Calculated properties

PBE0-D3(BJ)//ωB97X-D3(BJ) gives an intermediate of the gas-phase oxidative addition Ru(chd)(CO)2 + PH3 → RuH(PH2)(chd)(CO)2 (singlet, with both the old and the new bonds; chd: 1,3-cyclohexadiene) (remark: not checked against measurements) a relative enthalpy ΔH at 298 K (isolated reactants taken as zero) of -74.2 kJ/mol.
PW6B95-D3(BJ)//ωB97X-D3(BJ) gives the reactant complex of the gas-phase protolysis TaH3Cp2 + HBr → TaH3CpBr + CpH (2S+1 = 1) (remark: not checked against measurements) a relative enthalpy ΔH at 298 K (isolated reactants taken as zero) of -32.3 kJ/mol.
PBE0-D3(BJ)//ωB97X-D3(BJ) gives the entrance-channel complex of the gas-phase Sn(CH3)3(OH) + H2O → Sn(CH3)2(OH)2 + CH4 protolysis (2S+1 = 1) (remark: not checked against measurements) a relative enthalpy ΔH at 298 K (isolated reactants taken as zero) of -30.4 kJ/mol.
PBE0-D3(BJ)//ωB97X-D3(BJ) predicts that the reactant complex (RC) for the abstraction Nb(CH3O)5(g) + OH(g) → Nb(CH3O)4(HCHO)(g) + H2O(g) (spin doublet) (remark: not checked against measurements) has a relative enthalpy ΔH at 298 K (isolated reactants taken as zero) of -85.8 kJ/mol.
PW6B95-D3(BJ)//ωB97X-D3(BJ) predicts that the product complex in the RuOF3 + GeH3F abstraction channel of the gas-phase RuOF4 + GeH3 reaction (spin doublet) (remark: not checked against measurements) has a relative enthalpy ΔH at 298 K (isolated reactants taken as zero) of -322.0 kJ/mol.
PW6B95-D3(BJ)//ωB97X-D3(BJ) predicts that the product complex of the gas-phase ligand exchange Ni(CH2CHCH2)Cp + SiCl(CH3)3 → NiCpCl + Si(CH2CHCH2)(CH3)3 (2S+1 = 1) (remark: not checked against measurements) has a relative enthalpy ΔH at 298 K (isolated reactants taken as zero) of 13.6 kJ/mol.
PBE0-D3(BJ)//ωB97X-D3(BJ) gives the product complex of the gas-phase ligand exchange Pt(CH3)2(cod) + AlI3 → Pt(CH3)(cod)I + Al(CH3)I2 (singlet; cod: 1,5-cyclooctadiene) (remark: not checked against measurements) a relative enthalpy ΔH at 298 K (isolated reactants taken as zero) of -120.2 kJ/mol.
ωB97M-V//ωB97X-D3(BJ) (ωB97X-V for some structures) gives the pre-reaction complex of the gas-phase protolysis ReCl5 + CH3CH(CH3)OH → Re(CH3CH(CH3)O)Cl4 + HCl (on the triplet surface) (remark: not checked against measurements; strong spin-orbit coupling is left out) a relative enthalpy ΔH at 298 K (isolated reactants taken as zero) of -83.9 kJ/mol.
PBE0-D3(BJ)//ωB97X-D3(BJ) predicts that the reactant complex of the gas-phase reaction Hf(MeCp)2(CH3)2 + HOSiH2OSiH2OH → Hf(OSiH2OSiH2OH)(MeCp)2(CH3) + CH4 (singlet; path: direct proton transfer from the second OH; second reactant: a molecular model of a pair of neighbouring silanols; surface modeled: silica) (remark: not checked against measurements) has a relative enthalpy ΔH at 298 K (isolated reactants taken as zero) of -33.9 kJ/mol.
PBE0-D3(BJ)//ωB97X-D3(BJ) gives the encounter complex of H2S with Rh(acac)(CO) before the gas-phase oxidative addition forming RhH(acac)(SH)(CO) (singlet; acac: acetylacetonate) (remark: not checked against measurements) a relative enthalpy ΔH at 298 K (isolated reactants taken as zero) of -142.0 kJ/mol.
r2SCAN-D4//ωB97X-D3(BJ) predicts that the entrance-channel complex of the gas-phase SiCl2(OH)2 + H2O → SiCl(OH)3 + HCl protolysis (2S+1 = 1) (remark: not checked against measurements) has a relative enthalpy ΔH at 298 K (isolated reactants taken as zero) of -31.5 kJ/mol.
PBE0-D3(BJ)//ωB97X-D3(BJ) predicts that the reactant complex of the gas-phase abstraction Zn(C2H5)2 + Cl → Zn(CH3CH)(C2H5) + HCl (doublet) (remark: not checked against measurements) has a relative enthalpy ΔH at 298 K (isolated reactants taken as zero) of -214.6 kJ/mol.
ωB97M-V//ωB97X-D3(BJ) (ωB97X-V for some structures) predicts that the reactant complex of the gas-phase oxidative addition Ru(PhEt) + SiHCl3 → RuH(SiCl3)(PhEt) (triplet; PhEt: ethylbenzene) (remark: not checked against measurements) has a relative enthalpy ΔH at 298 K (isolated reactants taken as zero) of -20.0 kJ/mol.
r2SCAN-D4//ωB97X-D3(BJ) gives the reactant adduct in the vapor-phase ligand-exchange step RhHCl2 + AlH3 → RhH2Cl + AlH2Cl (on the triplet surface) (remark: not checked against measurements) a relative enthalpy ΔH at 298 K (isolated reactants taken as zero) of -115.1 kJ/mol.
r2SCAN-D4//ωB97X-D3(BJ) gives the product complex of the gas-phase protolysis Mo((CH3)3CN)2(N(CH3)2)2 + HI → Mo((CH3)3CN)2(N(CH3)2)I + HN(CH3)2 (2S+1 = 1) (remark: not checked against measurements) a relative enthalpy ΔH at 298 K (isolated reactants taken as zero) of -129.4 kJ/mol.
PBE0-D3(BJ)//ωB97X-D3(BJ) predicts that an intermediate in the gas-phase ligand-exchange reaction Sc(CH3)Br2 + Al(CH3)3 → Sc(CH3)2Br + Al(CH3)2Br (singlet, with both the reactant and the product bonds) (remark: not checked against measurements) has a relative enthalpy ΔH at 298 K (isolated reactants taken as zero) of -142.2 kJ/mol.